transition-state theory on optB88-vdW//r²SCAN+rVV10 predicts that methoxo(methyl)bis(methylcyclopentadienyl)hafnium adsorbed on a full inhibitor layer of butylphosphonic acid (bound by BuPO3H2 + OH* → PC4H10O3* + H2O; 3.4 per nm²) on amorphous SiO2 with 4.1 OH per nm² (1.45 nm² cell, gas at 10 Pa) (remark: not checked against measurements; one patch of a glass that a learned potential made; the slab has a lower form; with estimated vibrations) has a log10 of the equilibrium fractional coverage by the intact molecule at 250 °C, ignoring reactions of -3.8.
transition-state theory on HSE06-D3(BJ)//r²SCAN+rVV10 predicts that MoO2Cl2 adsorbed on a full inhibitor layer of pinacolborane (bound by HBpin + H* → BC6H12O2* + H2; 1.7 per nm²) on amorphous Si$_{3}$N$_{4}$ surface with 4.3 NH$_{2}$ nm⁻² and 4.3 NH nm⁻² (A = 1.16 nm², P = 10 Pa) (remark: not checked against measurements; one patch of a glass that a learned potential made; the slab has a lower form; with estimated vibrations) has a log10 of the equilibrium fractional coverage by the intact molecule at 400 °C, ignoring reactions of -6.2.